DFT results

## amorphous InGaZnO4, O atom (bonded to 1 In, 1 Ga and 2 Zn at 1.86 to 2.24 Å), defect-free, quenched sample 7
LAK on r²SCAN geometries results
remark: such values missed their lab check; a learned potential made the glass; the sign means little, as η is near 1
C_Q(¹⁷O): -1.05 MHz

## amorphous In-Ga oxide (In:Ga = 1:5), O atom (bonded to 1 In and 2 Ga; 2.50 Å from the defect) at an O vacancy holding one H (charge -1; as H on metal; the missing O was bonded to 1 In and 3 Ga; nearest metals Ga at 1.5 Å, Ga at 2.1 Å, Ga at 2.1 Å, In at 2.3 Å and In at 3.5 Å)
r²SCAN results
remark: such values missed their lab check; a learned potential made the glass; metals trap two of the electrons, and in HSE06 such forms are almost never as stable as charge +1
C_Q(¹⁷O): 3.40 MHz
EFG tensor asymmetry: 0.72